[r²SCAN] TiFeBC (Cmcm): net magnetic moment μ = 0.0 μB/atom
[r2SCAN+rVV10] CuBr2 (Pbca): net magnetic moment μ = 0.0 μB/atom